First-principles data

[r2SCAN] SrSn (space group Cmcm), (010) surface: surface energy γ = 0.39 J/m²
[r2SCAN] CoNiSi2 (011) surface (space group Pmn21, no. 31): surface energy γ = 2.30 J/m²
[r2SCAN] SrLa3Cr2Ru2O12 (001) surface (space group Pmc21, no. 26): surface energy γ = 1.45 J/m²
[r2SCAN+rVV10] In8As7NS32 (110) surface (space group P-4, no. 81) (remark: may be polar): surface energy γ = 0.45 J/m²